Calculated properties

Q: What does r2SCAN+rVV10 give for a surface Si atom (bonded to Cl and 2 Ge, and to O of the adsorbate; 2.0 Å below the adsorbate-free surface's top heavy atom) beside reacted RuO4 (split into O2Ru (on Ge and Si), O (on Ge and Si) and O (on Si)) on dimerized (100) surface of Si<sub>0.5</sub>Ge<sub>0.5</sub> with (2×1) periodicity and one chlorine atom adsorbed on each dimer atom (at a coverage of 0.82/nm²) (remark: one random arrangement of the alloy; other products may be lower)?
A: The Si–Cl bond length is 2.03 Å, the Si–Ge bond length is 2.37 Å and the length of the Si-O bond to the adsorbed species is 1.62 Å.